With DFT-r2SCAN, we obtain for the (011) facet of Al2OsPtY2 in #26 a surface energy σ of 1.39 J/m^2. Calculations on LaNa2O5P in #33 with DFT-PBEsol yield an E_f of -2.60 eV atom⁻¹. With DFT-r2SCAN, we obtain for Ge2IrPt in #31 a cell volume per atom of 15.9 A^3/atom. With r²SCAN+U, we obtain for Fe3O8RhZn2 in #166 a η_OER of 0.36 V, a ΔG_O* − ΔG_OH* of 1.59 eV and an OH adsorption free energy of 1.24 eV. With r²SCAN+U+rVV10, we obtain for MoO3Y in #62 an E_f of -2.98 eV atom⁻¹. Calculations on Pt2Sc2O7 in C2/c with TASK yield a calculated band gap E_g of 2.34 eV. With r²SCAN+rVV10, we obtain for Cs3La6S5Sb3Te in #157 a cell volume per atom of 34.5 A^3/atom. Calculations on Hf2Sb in #139 with DFT-r2SCAN yield an E_f of -0.48 eV atom⁻¹. With r²SCAN+rVV10, we obtain for (CH4)(S8) in P2 a volumetric mass density of 1.72 g/cc, an energy relative to the most stable decomposition products of 17 meV/atom and an atomization energy per atom of 3.29 eV atom⁻¹. Calculations on HfTiNb2C4 in P2/m with DFT-r2SCAN yield a cell volume per atom of 11.3 A^3/atom. Calculations on BaH4Zn in #62 with DFT-r2SCAN yield an E_f of -0.46 eV atom⁻¹. With DFT-r2SCAN, we obtain for the (10-10) facet of LaNiZn in #189 (NM calculation) a surface energy σ of 1.09 J/m^2. Calculations on Ag3DyTe3 in #148 with DFT-HSE06 (remark: 4f levels left out) yield a calculated band gap E_g of 1.74 eV. With DFT-r2SCAN, we obtain for C32Co8Li7O32Tl in #160 a volumetric mass density of 1.94 g/cc, an energy relative to the most stable decomposition products of 340 meV/atom and an atomization energy per atom of 5.64 eV atom⁻¹. Calculations on La5O12Y3 in #24 with DFT-HSE06 yield an E_f of -3.58 eV atom⁻¹. Calculations on In22MgS48Sc8Tc in #1 with DFT-r2SCAN yield an E_f of -1.09 eV atom⁻¹.